Calculated properties

We ran DFT-r2SCAN on the Ag-Au-Sn compound Ag$_5$AuSn$_2$ (Pbam, No. 55) and found that its permittivity at 633 nm (ε1) is -14 and its permittivity at 633 nm (ε2) is 11.
When the Mg-Pd-Ga compound MgPdGa$_5$ (P4/mmm, No. 123) is calculated with DFT-r2SCAN, the permittivity at 633 nm (ε1) is -24 and the permittivity at 633 nm (ε2) is 25.
When Au$_2$SiTe$_4$ (I-42m, No. 121) is calculated with r2SCAN+rVV10, the permittivity at 633 nm (ε1) is 3.3 and the permittivity at 633 nm (ε2) is 4.8.
We ran DFT-r2SCAN on the Ca-La-Ir-Cu compound CaLaIrCu (Amm2, No. 38) and found that its permittivity at 633 nm (ε1) is 3.2 and its permittivity at 633 nm (ε2) is 19.
When the Ca-Mg-Ni compound Ca$_5$Mg$_2$Ni$_2$ (Cmce, No. 64) is calculated with DFT-r2SCAN, the permittivity at 633 nm (ε1) is -7.6 and the permittivity at 633 nm (ε2) is 10.
When Ba2ZnBi6 (C2/m) is calculated with r2SCAN+rVV10, the permittivity at 633 nm (ε1) is -10 and the permittivity at 633 nm (ε2) is 21.
When the V-Mo-Ni compound V$_5$Mo$_4$Ni (P4/mmm, No. 123) is calculated with DFT-r2SCAN, the permittivity at 633 nm (ε1) is -4.3 and the permittivity at 633 nm (ε2) is 28.
We ran DFT-r2SCAN on the Pd-Pt-Zn compound Pd$_3$PtZn (C2/c, No. 15) and found that its permittivity at 633 nm (ε1) is -12 and its permittivity at 633 nm (ε2) is 23.
When Ti4ZnAlC2 (P-6m2) is calculated with DFT-r2SCAN, the permittivity at 633 nm (ε1) is 4.2 and the permittivity at 633 nm (ε2) is 12.
When Sc5Ru3 (P63/mcm) is calculated with DFT-r2SCAN, the permittivity at 633 nm (ε1) is 4.0 and the permittivity at 633 nm (ε2) is 29.
When Y2AuZn5 (Cmcm) is calculated with DFT-r2SCAN, the permittivity at 633 nm (ε1) is -13 and the permittivity at 633 nm (ε2) is 13.
We ran DFT-r2SCAN on the Sr-Ir-Zn compound SrIr$_2$Zn$_3$ (P6/mmm, No. 191) and found that its permittivity at 633 nm (ε1) is -7.5 and its permittivity at 633 nm (ε2) is 15.
When Sb$_3$Te (Pmm2, No. 25) is calculated with r2SCAN+rVV10, the permittivity at 633 nm (ε1) is -31 and the permittivity at 633 nm (ε2) is 18.
When the Nb-Ir-Ga compound Nb$_3$Ir$_4$Ga (P4/mmm, No. 123) is calculated with DFT-r2SCAN, the permittivity at 633 nm (ε1) is 14 and the permittivity at 633 nm (ε2) is 24.
When the Ba-Mg-In-Ga compound BaMgIn$_2$Ga (I-4m2, No. 119) is calculated with DFT-r2SCAN, the permittivity at 633 nm (ε1) is -3.0 and the permittivity at 633 nm (ε2) is 29.
We ran DFT-r2SCAN on the Pt-Zn-In compound Pt$_{12}$ZnIn$_3$ (P4/mmm, No. 123) and found that its permittivity at 633 nm (ε1) is 3.4 and its permittivity at 633 nm (ε2) is 42.
We ran DFT-r2SCAN on CaIr$_2$GaGe (calcium iridium gallium germanide) (P4/nmm, No. 129) and found that its permittivity at 633 nm (ε1) is 0.03 and its permittivity at 633 nm (ε2) is 20.
We ran DFT-r2SCAN on the Ga-Sn compound GaSn (Pm-3m, No. 221) and found that its permittivity at 633 nm (ε1) is -51 and its permittivity at 633 nm (ε2) is 28.
We ran DFT-r2SCAN on PdAu2O4 (P4/ncc) and found that its permittivity at 633 nm (ε1) is 5.8 and its permittivity at 633 nm (ε2) is 7.9.
We ran DFT-r2SCAN on ScZn2 (Imma) and found that its permittivity at 633 nm (ε1) is -6.5 and its permittivity at 633 nm (ε2) is 12.
When the Y-Ru-Pt compound Y$_4$Ru$_3$Pt (Pmmm, No. 47) is calculated with DFT-r2SCAN, the permittivity at 633 nm (ε1) is -4.0 and the permittivity at 633 nm (ε2) is 12.
When the Nb-Co-Zn compound NbCo$_4$Zn (F-43m, No. 216) is calculated with DFT-r2SCAN, the permittivity at 633 nm (ε1) is -4.3 and the permittivity at 633 nm (ε2) is 23.
We ran DFT-r2SCAN on the Co-Ni compound CoNi (Pnma, No. 62) and found that its permittivity at 633 nm (ε1) is -15 and its permittivity at 633 nm (ε2) is 30.
When LaAu$_2$Al$_4$Si (lanthanum gold aluminum silicide) (P4/nmm, No. 129) is calculated with DFT-r2SCAN, the permittivity at 633 nm (ε1) is 5.0 and the permittivity at 633 nm (ε2) is 19.